DFT results

At the r2SCAN+rVV10 level, monoclinic Ga2Rb2Sb2Se (space group C2/m, No. 12) shows an unsigned quadrupole coupling constant (QCC) of Ga of 20.3 MHz, a max. NQR freq. (Ga) of 10.3 MHz, an electric field gradient V_zz at Sb of -10.3 ×10²¹ V/m², an EFG asymmetry parameter η at the Sb site of 0.47, an unsigned quadrupole coupling constant (QCC) of Sb of 135 MHz and a max. NQR freq. (Sb) of 39.0 MHz.

According to DFT (r2SCAN), tetragonal Sn4Co4CaGe2 (space group I-42m, No. 121) has an unsigned quadrupole coupling constant (QCC) of Co of 45.7 MHz, a max. NQR freq. (Co) of 9.78 MHz, an electric field gradient V_zz at Sn of -25.3 ×10²¹ V/m², an EFG asymmetry parameter η at the Sn site of 0.21, an electric field gradient V_zz at Ge of 16.0 ×10²¹ V/m² and an EFG asymmetry parameter η at the Ge site of 0.30.